DFT results

Formula  Space group  System  observed  Functional  Remark  Result
rhombohedral Li12Te5I2  R-3m  -  -  r2SCAN+rVV10  -  density 3.46 g/cm³; energy above competing phases 6 meV/atom; cohesive energy 3.05 eV/atom
WS2, doped with 10^19.2 cm⁻³ Nb, grown at 700 °C with anion share 0.7  -  -  -  VASP (PBEsol with hybrid band edges)  -  log10 of the holes per cm³ 17.96; supersaturation -0.437 eV
hexagonal LiTh4Sb2Te3  P63/mmc  -  -  r2SCAN+rVV10  -  density 8.31 g/cm³; energy above competing phases 30 meV/atom; cohesive energy 5.20 eV/atom; states at Fermi level 0.62 per eV per atom
B1 ThSe  -  -  density = 10.16 g/cm³ (NaCl type, X-ray density, X-ray diffraction)  r2SCAN+rVV10  -  density 9.95 g/cm³; cohesive energy 6.31 eV/atom; states at Fermi level 0.71 per eV per atom
tetragonal SnO  I41/a  -  -  r2SCAN  -  net moment 0.00 μB/atom
VV⁰ defect in cubic SiC with two tin atoms in back positions at a strain of (+1.2, −1, +0.5)%  -  -  -  VASP (PBE)  -  zero-field splitting D 1483 MHz; contact coupling a of ¹³C at C1 69.7 MHz; dipolar coupling b of ¹³C at C1 19.9 MHz
tetragonal RbLiO  P4/nmm  -  -  optB86b-vdW  -  density 3.92 g/cm³; energy above competing phases 18 meV/atom
hexagonal LuOsGe(11-21) surface  P-62m  -  -  RPBE  on the LuGe side of (11−21), nearest to Os  barrier to splitting gaseous N2 in RPBE 0.62 eV; barrier to splitting adsorbed N2 in RPBE 1.03 eV; transition-state energy for splitting N2 in RPBE 0.62 eV; energy of N2's fragments side by side in RPBE -0.36 eV
monoclinic K2CuRhCl6  C2/m  -  -  rev-vdW-DF2  -  calculated band gap 0.42 eV
Y3Ni  Pnma  no spin  -  r2SCAN  -  volume 26.5 Å³/atom
BAs, doped with 10^19.6 cm⁻³ Be, grown at 900 °C with anion share 0.5  -  -  -  HSE (25% exact exchange, 33% in cubic BN) defect energies in mass action  in holes, at the solubility limit  log10 of the doping limit per cm³ 19.02
LuBiO2Cl2  P21/m  -  -  r2SCAN+D4, averaged at 300 K  -  mean hole mass 1.65 mₑ
Hg2CrO5  P-1  -  -  r2SCAN+U  -  volume 15.3 Å³/atom
orthorhombic EuNiC2  Amm2  -  -  r2SCAN  -  density 7.36 g/cm³; energy above competing phases -71 meV/atom; cohesive energy 5.79 eV/atom; states at Fermi level 0.51 per eV per atom
HfPt2  Pnma  -  -  r2SCAN  -  volume 16.8 Å³/atom
orthorhombic AcSi2P2N7  Pmn21  -  -  r2SCAN  -  bulk modulus 99 GPa